Simulation summary

## amorphous indium gallium zinc oxide with an atomic ratio of In:Ga:Zn = 2:2:1, O atom (bonded to 3 In and 1 Ga at 1.88 to 2.43 Å), sample 7, generated by quenching, no defect introduced
HSE06 on r²SCAN geometries results
remark: such values missed their lab check; a learned potential made the glass
NQCC C_Q for ¹⁷O: -3.30 MHz

## amorphous InGaZnO4 (cooled at 270 K/ps), O atom (bonded to 1 In and 2 Ga; 3.43 Å from the defect) at an O vacancy (charge 0; the missing O was bonded to 1 In and 2 Ga; nearest metals Ga at 1.7 Å, In at 2.0 Å, Ga at 2.1 Å, Ga at 3.0 Å and Zn at 3.3 Å)
r2SCAN results
remark: such values missed their lab check; a learned potential made the glass
NQCC C_Q for ¹⁷O: 4.67 MHz
EFG asymmetry parameter η: 0.29

## amorphous indium gallium zinc oxide with an atomic ratio of In:Ga:Zn = 2:1:1, O atom (bonded to 2 In and 1 Zn; 3.75 Å from the defect) at an O vacancy (charge 0; the missing O was bonded to 2 In and 2 Zn; nearest metals Zn at 1.6 Å, Zn at 1.9 Å, In at 2.1 Å, In at 2.5 Å and Ga at 3.4 Å)
LAK on r²SCAN geometries results
remark: such values missed their lab check; a learned potential made the glass
NQCC C_Q for ¹⁷O: 1.77 MHz

## am-Ga2O3, O atom (bonded to 3 Ga; 2.85 Å from the defect) at an O vacancy holding two H (charge +2; as one H on metal and a hydroxyl; the missing O was bonded to 3 Ga; nearest metals Ga at 1.8 Å, Ga at 1.9 Å, Ga at 2.2 Å, Ga at 2.8 Å and Ga at 2.9 Å)
LAK on r²SCAN geometries results
remark: such values missed their lab check; a learned potential made the glass
NQCC C_Q for ¹⁷O: 5.88 MHz